HfCo₂ intermetallic in Fd3̄m, No. 227 (at 9 GPa) was studied in LDA, where its lowest ω_opt(Γ) (< 0 if imaginary) equals 109.6 cm-1.

Within PBE, AlB2-type ZrB₂ in P6/mmm, No. 191 (+2.4% uniaxial strain along [11-20]) is found to have a lowest ω_opt(Γ) (< 0 if imaginary) of 432.8 cm-1.

Within MACE-MPA-0 (machine-learned potential), the scandium indium nitride ScInN₂ in C2/m, No. 12 is found to have a lowest ω_opt(Γ) (< 0 if imaginary) of 102.3 cm-1.

the chromium aluminum tantalum selenide Cr₂AlTaSe₆ in R3, No. 146 was studied in MACE-MPA-0 (machine-learned potential), where its lowest ω_opt(Γ) (< 0 if imaginary) equals 70.24 cm-1.

the cesium rubidium fluoride Cs₂RbF₃ in I4/mmm, No. 139 (-1.2% biaxial strain in the (110) plane) was studied in PBE, where its lowest ω_opt(Γ) (< 0 if imaginary) equals 36.28 cm-1 and its average high-frequency dielectric constant equals 2.241.

Within SevenNet-0 (machine-learned potential), cubic SrSi₂ (+0.75% biaxial strain in the (001) plane) is found to have a lowest ω_opt(Γ) (< 0 if imaginary) of 36.40 cm-1.

Within Stillinger-Weber (force field), Cd₃S₂Se in P3m1, No. 156 (-3% biaxial strain in the (0001) plane, other dimensions held) is found to have a lowest ω_opt(Γ) (< 0 if imaginary) of 71.52 cm-1.

the aluminum vanadium carbide AlVC₂ in P6₃mc, No. 186 was studied in PBEsol, where its lowest ω_opt(Γ) (< 0 if imaginary) equals 116.7 cm-1.

Within PBE, TaNbRu₂ intermetallic in P4/mmm, No. 123 is found to have a lowest ω_opt(Γ) (< 0 if imaginary) of 103.5 cm-1.

omega-Ti (+1.6% biaxial strain in the (11-20) plane, other dimensions held) was studied in LDA, where its lowest ω_opt(Γ) (< 0 if imaginary) equals 129.5 cm-1.

Within r2SCAN, wurtzite GaAs in P6₃mc, No. 186 is found to have a lowest ω_opt(Γ) (< 0 if imaginary) of 60.22 cm-1.

Within PBE, wurtzite AlP in P6₃mc, No. 186 (+2% biaxial strain in the (0001) plane, other dimensions held) is found to have a lowest ω_opt(Γ) (< 0 if imaginary) of 108.3 cm-1.

Within PET-OMAD-S (machine-learned potential), the hafnium zirconium titanium silicide HfZr₅Ti₄Si₆ in Amm2, No. 38 is found to have a lowest ω_opt(Γ) (< 0 if imaginary) of 71.76 cm-1.

SrCd₄La intermetallic in F4̄3m, No. 216 was studied in PET-MAD-S 1.6 (machine-learned potential), where its lowest ω_opt(Γ) (< 0 if imaginary) equals 71.18 cm-1.

CuPt-ordered InGaSb2 in R3m (-0.75% biaxial strain in the (0001) plane) was studied in PET-OMat-S (machine-learned potential), where its lowest ω_opt(Γ) (< 0 if imaginary) equals 31.40 cm-1.

Ni₃Cu₃Sn₂ intermetallic in R3̄m, No. 166 was studied in MACE-MPA-0 (machine-learned potential), where its lowest ω_opt(Γ) (< 0 if imaginary) equals 57.21 cm-1.

LiSbCr₄O₈ in Imm2, No. 44 was studied in SevenNet-0 (machine-learned potential) (remark: doubtful), where its lowest ω_opt(Γ) (< 0 if imaginary) equals 125.2 cm-1.

Within PET-OMat-S+D3(BJ) (machine-learned potential), AlIn2N3 in P-3m1 is found to have a lowest ω_opt(Γ) (< 0 if imaginary) of 112.4 cm-1.

NiW₃ intermetallic in Fm3̄m, No. 225 was studied in PBEsol, where its lowest ω_opt(Γ) (< 0 if imaginary) equals 103.5 cm-1.

Within PBEsol, 2H-LiNbS₂ in P6₃/mmc, No. 194 is found to have a lowest ω_opt(Γ) (< 0 if imaginary) of 61.16 cm-1.

Within PBE, the sodium magnesium arsenide NaMgAs in P4/nmm, No. 129 (-2.4% biaxial strain in the (001) plane) is found to have a lowest ω_opt(Γ) (< 0 if imaginary) of 95.09 cm-1.

Within PET-OMat-S (machine-learned potential), CrTaO4 in Cmmm is found to have a lowest ω_opt(Γ) (< 0 if imaginary) of 42.26 cm-1.

BaCaMgTeO₆ in F4̄3m, No. 216 (on the lattice of BaSrMgTeO6) was studied in PBEsol, where its lowest ω_opt(Γ) (< 0 if imaginary) equals -147.9 cm-1, its average high-frequency dielectric constant equals 3.925, its isotropically averaged refractive index n(λ → ∞) equals 1.981 and its birefringence (ne − no) equals 0.000.

Within PBEsol, NaLaPb2O6 in P4/mmm is found to have a lowest ω_opt(Γ) (< 0 if imaginary) of -136.3 cm-1.